Mg3Pd4Zn2 (P-3m1) | PET-MAD-S 1.6 (machine-learned potential) | volume 15.2 Å³/atom
rhombohedral Ir4Sb3AsSe4 (#146) | SCAN | electron effective mass 0.33 m_e
cubic chromium germanide (Cr7Ge) (#200), +0.5% biaxial strain in the (001) plane | PBEsol (remark: without LO-TO splitting) | highest zone-center phonon 326 cm-1
HgIn4P4S (R3m) | SevenNet-0+D3(BJ) (machine-learned potential) (remark: without LO-TO splitting) | highest zone-center phonon 339 cm-1
trigonal Zr3S3Se2Te (#156) | HSE06+D3(BJ) | lowest optical phonon at the zone centre (negative if imaginary) 29.47 cm⁻¹
In4SeS3 (Cm), -0.5% biaxial strain in the (100) plane | rVV10 | lowest optical phonon at the zone centre (negative if imaginary) 42.76 cm⁻¹
monoclinic sulfur mononitride (#14), at 6 GPa | rev-vdW-DF2 (remark: doubtful: a label or description may not fit the structure that was computed) | theoretical smallest direct gap 1.738 eV
monoclinic Sc3LaSe4O4 (#5) | MACE-MPA-0 (machine-learned potential) | volume 17.0 Å³/atom
Mg2Zn3S4Te (R3m), +0.75% biaxial strain in the (0001) plane | HSE06 | theoretical band gap 1.19 eV
tetragonal intermetallic Zr5TiSn2 (#139), +4.5% shear strain between [001] and [110] | LAK | density of states within about 0.2 eV of the Fermi level 1.076 states/eV per atom | energy relative to the unstrained cell 11.60 meV/atom | shear stress 3.621 GPa
trigonal Ga3AsBi2 (#156) | optPBE-vdW | volume 30.6 Å³/atom
tetragonal hafnium telluride (HfTe) (#109), +4.5% shear strain between [110] and [001] | r2SCAN+SOC | energy relative to the unstrained cell 7.668 meV/atom | shear stress 2.348 GPa